ZrCu4Ag (space group F-43m, No. 216); RPBE (remark: −1.53 eV on another face); E_ads of OH (RPBE): -0.91 eV
Ta3Ga2N (space group P4132), (111) surface, slab: large; RPBE; E_ads of OH (RPBE): -1.746 eV
SrTi2Bi2O (space group P4/mmm, No. 123), (001)-oriented surface, slab: large; RPBE; E_ads of OH (RPBE): -1.64 eV
GdIr2B2 (space group Fddd, No. 70), (111)-oriented surface; RPBE; E_ads of OH (RPBE): -1.30 eV; E_ads of OOH (RPBE): 2.01 eV; DFT-RPBE adsorption energy of OH relative to that of OOH: -3.303 eV
Nd2ThSi4 (space group Immm, No. 71), (001)-oriented surface; RPBE; E_ads of OH (RPBE): -1.50 eV
CuNbTe2 (space group P21/m), (010) surface, slab: large; RPBE; E_ads of OH (RPBE): -0.745 eV
In3AsTe2 (space group Immm, No. 71), (010)-oriented surface; RPBE; E_ads of OH (RPBE): 0.55 eV
Pd3S8 (space group R-3, No. 148), (10-11)-oriented surface; RPBE; E_ads of OH (RPBE): 0.83 eV; E_ads of OOH (RPBE): 4.17 eV; DFT-RPBE adsorption energy of OH relative to that of OOH: -3.342 eV